{"compound": "Eu2O2(SO4)", "space_group": "C2/c", "method": "optB86b-vdW", "lattice constant a [Å]": 13.654, "lattice constant b [Å]": 4.222, "lattice constant c [Å]": 8.187, "cell angle β [degrees]": 107.84}